Simulation summary

[r2SCAN meta-GGA] Ba3Zn3(TeO6)(PO4)2 (P321): density = 5.14 g/cm³, energy above competing phases = -7 meV/atom, cohesive energy = 5.01 eV/atom
[r2SCAN meta-GGA] Y7WSi8O28 (P1) (remark: the magnetic order is undecided): largest atomic moment = 1.50 μB, magnetisation = 0.06 T, lead of parallel spins over the best other order = 0.0 meV per magnetic atom
[r2SCAN+rVV10] SrSn2O3(010) slab (Pcca): surface energy = 0.1 J/m2
[r2SCAN+rVV10] ZnSnF4 (P-1): energy of formation = -2.5 eV/atom
[r2SCAN meta-GGA] B2AsP (I-42d): net moment = 0.0 μB/atom
[r2SCAN meta-GGA] Hf3ZrO (Cm), (001) surface: adsorption energy of whole NH3 in r2SCAN = -1.12 eV
[r2SCAN meta-GGA] η6-Cu5Sn4: net moment = 0.0 μB/atom
[r2SCAN+rVV10] Sb2SiTe4 (R-3m): density = 6.09 g/cm³, energy above competing phases = 111 meV/atom, cohesive energy = 2.91 eV/atom
[r2SCAN meta-GGA] Y2Ir3Ge5 (Ibam): energy of formation = -0.8 eV/atom
[r2SCAN+rVV10] WOs3 (P63/mmc): density = 21.84 g/cm³, energy above competing phases = -4 meV/atom, cohesive energy = 8.59 eV/atom, states at Fermi level = 0.79 per eV per atom
[r2SCAN meta-GGA] Sc4C2As (Cmcm): shear modulus = 82 GPa, Young's modulus = 200 GPa
[r2SCAN meta-GGA] Th2Mn12P7(10-10) slab (P-6): adsorption energy of whole H2 in r2SCAN = -0.33 eV